First-principles data

formula	space group	method	result
cubic AuRuVZn	F-43m, no. 216	WC	net magnetic moment 0.30 μB per atom
tetragonal CNTi₂	I4₁/amd, no. 141	DFT-r2SCAN	resistivity from phonons at 300 K (in the basal plane) 12.82 μΩ cm; resistivity from phonons at 300 K (along c) 21.42 μΩ cm; electron-phonon coupling constant λ 0.419; electrons' mean free path at 300 K 7.247 nm
trigonal Al₃As₂In₃Sb₄	P3m1, no. 156	TPSSh	calculated smallest direct gap 0.180 eV
tetragonal Co₄NbV₃	I4/mmm, no. 139	DFT-HSE06	volume 11.9 Å³ per atom
orthorhombic Ge₂MoNbSi₂	Amm2, no. 38	AM05	formation energy -0.45 eV per atom
monoclinic BaCdO₆RuSr	Cm, no. 8	AM05	net magnetic moment 0.20 μB per atom
WMoN2	Amm2	HISS	calculated band gap 0.00 eV
tetragonal Cs₂GeHgSe₄	I-42m, no. 121	AM05	volume 33.3 Å³ per atom